Simulation summary

| Crystal | Space group | Theory | Result |
|---|---|---|---|
| Ba3Bi2MgO9 | P-3m1 | HSE | calculated Eg^dir 0.84 eV |
| Cs2GeSe4 | C2/m | HSE | calculated Eg^dir 2.66 eV; calculated E_gap with SO coupling 2.54 eV |